Simulation summary

GeSi5C6 in P3m1 was studied in HSE06, where its calculated minimum vertical band gap equals 4.118 eV. Ag$_3$VTe$_4$ in P$\bar{4}$3m ((110) plane strained biaxially by +2%) was studied in MN15-L, where its calculated minimum vertical band gap equals 0.768 eV.